PBEsol run on clean Si(111)-2×2 with adatoms, band of the antisymmetric Si-H stretch of SiH3 bonded to Si (4 modes per cell) at the reacting site after the step Si2H6(g) → SiH3* + SiH3* (at an adatom and the nearest rest atom (bare Si and bare Si)), 1.5 nm² surface cell (remark: not checked against measurements; the product may have lower forms) finished: infrared band strength per cell for out-of-plane polarisation = 0.1 km/mol